Calculated properties

Task: estimate the B2GP-PLYP-D3(BJ)//ωB97X-D3(BJ) result for the gas-phase dissociation SiHMe → SiMe + H (remark: not checked against measurements).
Answer: BDE(0 K) 3.12 eV

Task: estimate the ωB97M-V//ωB97X-D3(BJ) result for the gas-phase dissociation CCl2I2 → CCl2I + I (remark: not checked against measurements).
Answer: BDE(0 K) 1.55 eV

Q: What does CCSD(T)//ωB97X-D3(BJ) give for the gas-phase dissociation AlF3(OMe2) → AlF2(OMe2) + F (remark: not checked against measurements)?
A: The BDE(0 K) is 7.20 eV.

Task: estimate the ωB97M-V//ωB97X-D3(BJ) result for the gas-phase dissociation Si(CH2tBu)(OMe)3 → Si(CH2tBu)(OMe)2 + OCH3 (remark: not checked against measurements).
Answer: BDE(0 K) 5.28 eV